Calculated properties

Within DFT (r2SCAN), a K-on-Sr substitution in Sr-Pt-Ni-Al compound Sr2Pt3NiAl4 (space group C222, #21) (1 in 6) is found to have a substitution energy E_sub of 1.85 eV. An O-on-N substitution (site 2 of 2) in scandium molybdenum nitride (Sc5MoN6) (space group C2/m, #12) (1 in 18) was studied in hybrid DFT (HSE06) (remark: doubtful: the cells may differ in a second way, such as a distortion that only some of them made, so their differences needn't come from the stated change), where its substitution energy E_sub equals -2.90 eV.